{"formula": "ilmenite-type LiAsO3", "case": "-0.8% equibiaxial strain in (0001)", "xc": "DFT (PBEsol)", "strain perpendicular to the (0001) plane [%]": 0.228}
{"formula": "ordered GaTe0.125Se0.875", "sg": "P3m1", "case": "-2.4% equibiaxial strain in (0001)", "xc": "PBE+D3(BJ)", "strain perpendicular to the (0001) plane [%]": 1.407}
{"formula": "CdCl2-type NiCl2", "case": "-4.5% equibiaxial strain in (0001)", "xc": "PBE+D3(BJ)", "strain perpendicular to the (0001) plane [%]": 3.114}
{"formula": "In6AlSb7", "sg": "R3", "case": "-2.4% equibiaxial strain in (0001)", "xc": "DFT (PBE)", "strain perpendicular to the (0001) plane [%]": 1.412}
{"formula": "WTaTe4", "sg": "P-6m2", "case": "+1.5% equibiaxial strain in (0001)", "xc": "rev-vdW-DF2", "strain perpendicular to the (0001) plane [%]": -0.931}
{"formula": "ordered Sc0.8In0.2N", "sg": "R-3m", "case": "+1% equibiaxial strain in (0001)", "xc": "DFT-LDA", "strain perpendicular to the (0001) plane [%]": -0.524}
{"formula": "LuRuB", "sg": "P-62m", "case": "+2% biaxial strain in the (0001) plane", "xc": "DFT (PBEsol)", "strain perpendicular to the (0001) plane [%]": -1.867}
{"formula": "ordered Na0.5Li0.5S", "sg": "P3m1", "case": "+1% equibiaxial strain in (0001)", "xc": "DFT (PBEsol)", "strain perpendicular to the (0001) plane [%]": -0.324}